First-principles data

Compound & Symmetry & Case & Method & Density of states within about 0.2 eV of the Fermi level [states/eV per atom] \\
\hline
La2Au2Ga & P4/mbm & (100) surface, 15.7 Å film & r2SCAN+SOC & 0.766 \\